PdNi$_{2}$InSb (P3m1)
functional: MACE-MPA-0 (machine-learned potential)
elastic constant C44: 44.89 GPa
Poisson's ratio (Hill average): 0.335
longitudinal speed of sound in a polycrystal: 4.265 km/s
transverse speed of sound in a polycrystal: 2.123 km/s
elastic Debye temperature: 276.8 K

C$_{3}$H$_{5}$Br$_{5}$NNb (Pna2$_{1}$)
functional: r2SCAN+rVV10
remark: doubtful
hole mass (harmonic mean over directions): 4.438 m_e

Cu4CdSi2S7 (C2)
functional: r²SCAN
hole mass (harmonic mean over directions): 0.595 m_e

LaAu2Li2 (I4/mmm), +1.6% biaxial strain in the (001) plane
functional: HISS+SOC
density of states within about 0.2 eV of the Fermi level: 0.428 states/eV per atom

Sc$_{2}$YAlN$_{4}$ (P4mm)
functional: PBEsol
lowest optical phonon at the zone centre (negative if imaginary): -179.5 cm⁻¹

RuNiCuAl$_{2}$ (P3m1), under 3 GPa
functional: PBEsol
remark: doubtful: the average over energy may be far from the value at the Fermi level itself, and can even change the other way
density of states within about 0.2 eV of the Fermi level: 0.428 states/eV per atom

In$_{2}$SeS (P2$_{1}$/m)
functional: MS-PBEl
mean electron mass: 0.15 m_e

CSi$_{7}$ (P$\bar{4}$m2), +3% axial strain along [110] at fixed cross-section
functional: PBEsol
calculated band gap: 0.00 eV